orthorhombic NiCa2Ge3 (Pmm2) by DFT-r2SCAN → bulk modulus 65 GPa
Mg2RhGa (P63/mmc) by DFT-r2SCAN → bulk modulus 89 GPa
orthorhombic ZnCa2N (Cmcm) by DFT-r2SCAN → bulk modulus 47 GPa
HfSnO4 (Cmmm) by DFT-r2SCAN → bulk modulus 216 GPa
monoclinic Sc3S4 (C2/m) by DFT-r2SCAN → bulk modulus 70 GPa
tetragonal In2Te3 (indium(III) telluride) (I41md) by r²SCAN+rVV10 → bulk modulus 15 GPa
rhombohedral CuGdO2 (R-3m) by DFT-r2SCAN → bulk modulus 123 GPa
monoclinic C12H12O6P2Pb (C2/c) by r²SCAN+rVV10 → bulk modulus 19 GPa
tetragonal GaIn4Ag (I4/mcm) by DFT-r2SCAN → bulk modulus 50 GPa
tetragonal Rh4ScSr2Sb3 (P-4m2) by DFT-r2SCAN → bulk modulus 104 GPa
hexagonal IrTi6Te2 (P-62m) by DFT-r2SCAN → bulk modulus 134 GPa
HfMoMn (Imma) by DFT-r2SCAN → bulk modulus 164 GPa
rhombohedral Co12PrB6 (R-3m) by DFT-r2SCAN → bulk modulus 212 GPa
rhombohedral Zn9Zr2Ca (R-3m) by DFT-r2SCAN → bulk modulus 93 GPa
ZrAuZn2 (Cmcm) by DFT-r2SCAN → bulk modulus 126 GPa
Sr3MgRh3 (Cmcm) by DFT-r2SCAN → bulk modulus 53 GPa